With r2SCAN on HSE06 geometries, we obtain for Se on Si's site next to a vacancy of Si in diamond cubic Si in Fd-3m (charge +1, spin 1/2, about Cs symmetry, nucleus: Si with 3 Si at 2.34 Å, with the most spin) a net spin on the atom (in its Voronoi cell) of 0.523 electrons.